bare Ru(0001), ordered monolayer of the carboxylic acid C12H22O2 (R-COOH → RCOO* + ½ H2, R = undec-10-enyl), 4.54 molecules per nm², 2 per cell
functional: optB88-vdW on rev-vdW-DF2 geometries
remark: not checked against measurements
SAM formation energy per molecule vs the unfunctionalized surface and gas-phase precursor (negative if exothermic): -2.60 eV

chlorinated α-Al2O3(0001), with 5.1 terminal Cl and 5.1 bridging OH per nm², recoil ejection of OH from the surface, single trajectory, recoil energy 10.66 eV, whole OH group kicked along the outward surface normal, 3 O–Al bonds to the surface, group's O atom 2.63 Å below the topmost atom, 1.37 nm² cell, 0 K
functional: r2SCAN molecular dynamics
max atomic displacement (slab atoms, at the time of OH escape): 1.45 Å

amorphous InZnO_x (In/Zn = 2/1), In atom (bonded to 5 O; to 6 O without the defect; 2.12 Å from the defect) at an O vacancy (charge 0; the missing O was bonded to 3 In and 1 Zn; nearest metals In at 1.6 Å, In at 2.1 Å, In at 2.4 Å, Zn at 2.7 Å and In at 3.7 Å)
functional: LAK on r2SCAN geometries
remark: such values missed their lab check, which had only other elements; a learned potential made the glass; it may ionize in a larger cell
¹¹⁵In quadrupole coupling C_Q (eQV_zz/h): 184 MHz

atomic Cl adsorbed on Al/Cu-terminated θ-CuAl2(101)
functional: rev-vdW-DF2
remark: this method missed its lab check on binding energies
free energy of adsorption with harmonic vibrational contributions at 200 °C and 10 Pa: -2.85 eV
free energy of adsorption with harmonic vibrational contributions at 300 °C and 10 Pa: -2.65 eV
free energy of adsorption with harmonic vibrational contributions at 400 °C and 10 Pa: -2.44 eV

GaN(0001) with every top Ga atom capped, three in four by OH and one in four by H2O, reaction O-H* + InMe3 → O-InMe2* + CH4 (first ligand exchange), surface supercell of 1.05 nm²
functional: transition-state theory on rev-vdW-DF2//r2SCAN+rVV10
remark: r2SCAN+rVV10 missed its lab check on barriers; other bonds change too; the polar slab has an unscreened field
log₁₀ of the first-order rate constant for reaction from the adsorbed state, in s⁻¹, at 400 °C: 11.2

surface reaction CH3CH(CH3)OH* → CH3CH(CH3)O* + H* over Rh(111) at a Me-amd coverage of 2.5 per nm², 1.57 nm² cell, Me-amd: N,N'-dimethylacetamidinate
functional: harmonic transition-state theory on RPBE//rev-vdW-DF2
remark: may be too fast, as any rise to the separated fragments isn't counted; the reactant is unbound in this method, so this means little
log10 of the forward rate constant in s⁻¹ at 200 °C: 0.4
log10 of the forward rate constant in s⁻¹ at 300 °C: 2.4
log10 of the forward rate constant in s⁻¹ at 400 °C: 3.8

reaction Ir(MeCp)(cod)* → Ir(cyclo[C(CH2)CHCHCHCH])(cod)* + H* on Ir(100), cod: 1,5-cyclooctadiene
functional: rev-vdW-DF2
remark: this method missed its lab check
transition-state energy relative to the adsorbed reactant: 0.56 eV
ETS relative to the gas-phase reactant: -1.14 eV

a-SiO2 surface with an areal OH density of 4.1 × 10¹⁴ cm⁻², reaction O-H* + O-Ta(NtBu)(NMe2)2* → (O)2Ta(NtBu)(NMe2)* + HNMe2 (later ligand exchange; following O-H* + Ta(NtBu)(NMe2)3 → O-Ta(NtBu)(NMe2)2* + HNMe2; the grafted Ta is bonded to one O of the surface), simulation cell of area 1.45 nm²
functional: r2SCAN+rVV10
remark: not checked against measurements; one patch of a glass that a learned potential made
reaction energy to separated products at the most favourable site found: 0.29 eV

bare (100)-oriented TiN surface, ordered monolayer of the phosphonic acid C6H6F9O3P (R-PO(OH)2 → RPO3H* + ½ H2, R = 1H,1H,2H,2H-perfluorohexyl)
functional: optB88-vdW on rev-vdW-DF2 geometries
remark: this kind of calculation missed its lab check
surface density that minimises the energy per adsorbed molecule (2.8, 3.2 and 3.74 compared): 3.74 molecules/nm²

Si(110):H (one H per top Si atom) plus 1.6 nm⁻² of extra H, recoil ejection of SiH2 from the surface, recoil group: whole SiH2, direction: outward normal, Si-Si bonds to surface: 2, depth of group's Si below highest atom: 1.30 Å, cell: 1.25 nm², temperature: 0 K
functional: r2SCAN molecular dynamics
remark: this method missed its lab check on differences between elements' cohesive energies; the threshold for a recoil of one of its atoms alone could be quite different
threshold recoil energy: 6.66 eV
ratio of the threshold recoil energy Tth to the fixed-atom removal energy E_rem: 1.26

amorphous GaZnO_x (Ga/Zn = 1/5), O atom (neighbours Zn at 1.87 Å (which has 4 O), Ga at 1.87 Å (3 O), Zn at 1.91 Å (4 O); 2.42 Å from the defect) at an O vacancy (charge 0; the missing O was bonded to 1 Ga and 3 Zn; nearest metals Ga at 1.5 Å, Zn at 1.6 Å, Zn at 2.7 Å, Zn at 2.8 Å and Zn at 3.1 Å), 1 eV smearing, energy calibration from the experimental ZnO peak position
functional: LAK with a full core hole on r2SCAN geometries
remark: not checked against measurements; a learned potential made the glass
peak absorption cross section at the oxygen K edge (1st peak out of 2): 0.94 Mb
X-ray absorption cross-section σ at the 2nd of 2 O K-edge peaks: 0.55 Mb

a single Au adatom at a close-packed step of Au(100)
functional: transition-state theory on r2SCAN+rVV10
remark: this method missed its lab check on barriers; the prefactor is assumed, and may be tenfold off
step-down rate per path via exchange with a step-edge atom at 25 °C: 2000 s⁻¹
step-down rate per path via exchange with a step-edge atom at 100 °C: 130000 s⁻¹
step-down rate per path via exchange with a step-edge atom at 250 °C: 1.5e+07 s⁻¹
step-down rate per path via exchange with a step-edge atom at 400 °C: 2.2e+08 s⁻¹

5-atom bismuth nucleus on the clean InP(110) surface, not reacted with the substrate
functional: PBEsol
remark: the same calculation in r2SCAN+rVV10 missed its lab check; may include a change of the surface itself
heaped or upright minus flat-lying energy difference: 0.01 eV

single Y atom on freestanding 1H-MoSe2 monolayer with two adjacent Se column vacancies (four Se atoms missing), where the adatom comes to rest
functional: r2SCAN+rVV10
Bader charge of Y: 1.63 e
μ_Y (Hirshfeld): 0.01 Bohr magnetons
N↑ − N↓: 1 Bohr magnetons
shortest yttrium–molybdenum distance: 2.81 Å
shortest yttrium–selenium distance: 2.83 Å

nickel interstitial in amorphous SiOCN with 11% hydrogen, charge state q = -1, lowest-energy site per supercell, averaged over supercells
functional: r2SCAN
remark: this method missed its lab check; the glass is a bond-switching model
shortest interatomic distance from Ni: 1.84 Å

reaction SiH3CH3* → CH3* + SiH3* on Ni-terminated δ-Ni2Si(100) (axes b < a < c) precovered with 13.4 Si per nm², A = 1.05 nm²
functional: harmonic transition-state theory on rev-vdW-DF2
remark: this method missed its lab check on clean surfaces' barriers; the surface itself rearranges
log10 of the forward rate constant in s⁻¹ at 200 °C: -4.2
log10 of the forward rate constant in s⁻¹ at 300 °C: -1.5
log10 of the forward rate constant in s⁻¹ at 400 °C: 0.5
log₁₀(k_−1/s⁻¹), reverse step, per site with θ = 1 for each reacting adsorbate, T = 300 °C: -12.0
log10 of the probability of reaction per surface impingement from the gas at 300 °C: -13.1

Ar at the Σ5 (310)/[001] symmetric tilt GB in body-centred cubic Mo, Γ = 1/0.78 atoms/nm²
functional: PBEsol
remark: only its sign in r2SCAN was checked against measurements
solute-induced change in the work of separation per solute atom in the Rice-Wang model, solute staying where cleavage leaves it (negative = embrittling): -6.14 eV

intermetallic Ru2Al3 (I4/mmm, No. 139), freestanding 1.26-nm-thick (101)-oriented thin film, 21 atomic planes, both surfaces truncated at the Al plane 0.58 Å above the next Al plane, current in the [1-1-1] direction at 300 K
functional: PBEsol + non-self-consistent spin-orbit coupling on rescaled r2SCAN geometries
remark: not checked against measurements
width-normalised Sharvin conductance GSh/W: 4.97 G₀/nm
Sharvin conductance per unit area: 0.306 ×10¹⁵ S/m²
ballistic conductance per unit area normalised by its bulk value: 0.961
fraction of bulk conductivity at the same constant scattering time: 0.722

α-Ge, substitutional Sb complexed with substitutional P, spin state with total moment 1 μB for defect charge +1 and 0 μB for defect charge 0
functional: HISS
remark: one charge is never the lowest (negative U); it has rearranged away from the named sites; the pair isn't bound at some charges; one vibration describes it poorly; from an extrapolated curve; such values missed their lab check
Huang–Rhys factor for lattice relaxation after the charge-state change +1 → 0, evaluated in charge state 0: 25

O vacancy with extra SH, near the a-Al2O3/a-InGaZnO4 interface, in the amorphous InGaZnO4, 0.2 Å away from interface 1
functional: TASK
remark: one site in one model; shallow levels aren't counted; the passivant doesn't stay bonded at the defect; a more oxidized form may be more stable
thermodynamically stable charge state with EF at the valence band maximum of amorphous InGaZnO4: 5 e

monoclinic ZrO2, O vacancy complexed with Sr replacing Zr, charge +1, spin 1/2, on the O site with 3 Zr at a mean 2.09 Å, about C1 symmetry, nucleus: Zr with 7 O at 2.03 to 2.26 Å, 2.17 Å from the atom with the most spin
functional: r2SCAN on HSE06 geometries
remark: this charge is never the stable one; the isotropic part is numerically unsure by about 3 MHz; the isotropic part lacks core polarization; in a test radical the isotropic part was over 25% off the all-electron value
⁹¹Zr isotropic hyperfine coupling constant: -0.45 MHz

zinc blende GaAs, Cr replacing Ga, charge 0, spin 3/2, about C3v symmetry, nucleus: Cr with 4 As at 2.46 to 2.47 Å, part of the defect and with the most spin
functional: HSE06
remark: transition-metal guests' couplings missed their lab check; the orbital term is left out, and may be large
smallest-magnitude principal value of the ⁵³Cr hyperfine tensor: 4.93 MHz
middle ⁵³Cr hyperfine tensor eigenvalue (ordered by absolute value): 17.2 MHz
largest-magnitude principal value of the ⁵³Cr hyperfine tensor: 17.2 MHz
core-polarization contribution to the ⁵³Cr isotropic hyperfine constant: 63.2 MHz

interstitial hydrogen close to the interface between Al2O3 and In0.5Ga0.5As(110), 0.1 Å into the amorphous Al2O3 from interface 2, the lower (110) face of In0.5Ga0.5As against Al2O3, bonded to 1 As at charge +1, bonded to 1 As at charge -1
functional: TASK
remark: one site in one model; not converged with the cell's size; the same calculation in HSE06 missed its lab check
effective U for charge state 0: -1.80 eV

aqueous Ti(NH2)3-NHTi(NH2)3, before any attack on the bond shown by the dash
functional: ωB97M-V/SMD//B3LYP-D4
Ti-N WBO (bond to leaving group): 1.61
intrinsic atomic orbital (IAO) charge on the Ti center: 1.23 e
IAO charge on the leaving N: -0.86 e
E(HOMO): -8.664 eV
LUMO energy level (E_LUMO, potentially a diffuse state): 0.564 eV

gaseous ClO2F, name: fluorodioxochlorine
functional: binary-encounter-Bethe (BEB) theory on G0W0 levels//ωB97X-D3(BJ)
remark: not checked against measurements
total ionisation cross section σ_ion for 200 eV electrons: 5.96 Å²
total ionisation cross section σ_ion for 500 eV electrons: 3.83 Å²
total ionisation cross section σ_ion for 1000 eV electrons: 2.41 Å²

cubic BN, H interstitial complexed with Mg replacing B, charge 0, nearly C3v symmetry, atom: the defect's H, with 1 N as neighbours
functional: r2SCAN
Einstein frequency along the stiffest axis (all other atoms fixed): 3511 cm-1
ν̃_E (intermediate-stiffness axis, all other atoms fixed): 1073 cm-1
Einstein-oscillator wavenumber ν̃_E for one atom vibrating along its axis of smallest force constant in an otherwise rigid lattice: 1064 cm-1

the gas-phase dissociation Sc(NEtMe)2(OH) → Sc(NEtMe)2 + OH
functional: B2GP-PLYP-D3(BJ)//ωB97X-D3(BJ)
remark: not checked against measurements
bond dissociation energy at 0 K: 5.57 eV

ZrC (zirconium carbide) (Fm-3m, No. 225), Cr diffusing by the vacancy mechanism, Zr-site species + V_Zr pair, chemical-potential range cut off by elemental precipitation or spontaneous vacancies, stability against other compounds not imposed
functional: r2SCAN
remark: this method missed its lab check; a lower path may be missing; diffusion in real samples may be far faster
activation energy of diffusion with equilibrium vacancies, Zr-rich: 10.97 eV
activation energy of diffusion with equilibrium vacancies, C-rich: 9.83 eV

reaction SiH3CH3* → SiH2CH3* + H* on Si-terminated tetragonal MoSi2(112) precovered with 1.8 C6H6 per nm², A = 1.65 nm²
functional: rev-vdW-DF2
remark: this method missed its lab check on clean surfaces' barriers; the clean surface's cell may differ in width
ΔΔE_TS (covered − clean, each vs. gas phase): 0.09 eV

aluminum-doped HfO2, monoclinic P21/c polymorph, 12.5% cation-site substitution, 3.12% of O sites vacant as compensation, Hf28Al4O62 SQS supercell, one configuration, matched to the polar phase's (001) plane at -2% biaxial strain, own lowest-energy orientation
functional: r2SCAN
remark: not checked against measurements; a more distorted form of the stress-free polar phase is lower
film energy relative to the polar orthorhombic phase (Pca2_1) film: -73.7 meV per formula unit

bare NiSi(010), in the setting Pnma, whose b is the shortest axis, surface Ni atom (bonded to 6 Si, and to Nb of the adsorbate; 1.3 Å below the adsorbate-free surface's top heavy atom; one of 2 alike) beside reacted NbCl5 (split into Cl3Nb (on Ni and Si), Cl (on Si) and Cl (on Ni and Si)), coverage 0.89 per nm²
functional: RPBE ΔSCF on r2SCAN+rVV10 geometries
remark: its lab check passed, but had no case like this; the thin slab distorts; the surface is metastable, as it has a lower form; other products may be lower
Ni 2p3/2 BE shift from the substrate signal: -0.57 eV

an intermediate of the gas-phase ligand exchange HfI4 + Al(C2H5)3 → Hf(C2H5)I3 + Al(C2H5)2I, singlet, with both the old and the new bonds
functional: ωB97X-D3(BJ)
Al–I distance (bond formed in the reaction): 2.59 Å
Mayer bond order of the Al–I bond formed in the reaction: 0.72